Simulation summary

DFT (r2SCAN) gives 4H-germanium carbide (P6₃mc) (biaxially strained by +1% in the (0001) plane) an out-of-plane strain ε_⊥ for the (0001) orientation of -0.206 %.